formula & symmetry & method & total magnetic moment per atom [μ_B/atom] \\
\hline
GaVO$_{2}$Se$_{2}$ & P$\bar{6}$m2, No. 187 & PBE+D3(BJ) & 0.1 \\